DFT results

Within r²SCAN, Sr₃Pd₇Cu₂ intermetallic (R3̄m, #166) (pressure: 2.5 GPa) is found to have a lattice constant a of 5.457 Å, a lattice constant c of 25.65 Å, a density of 8.545 g/cm³, a mean distance to the nearest neighbour of 2.723 Å and a mean distance from the Pd site to its first shell of neighbours of 2.693 Å.